DFT results

Task: estimate the r²SCAN result for Ni3Fe3Cu2 (Cmmm) (remark: doubtful: the cell and its end members may not have kept one structure).
Answer: enthalpy of mixing ΔH_mix from the Cmmm end members Ni3Cu5 and Ni3Fe5 19.03 meV atom⁻¹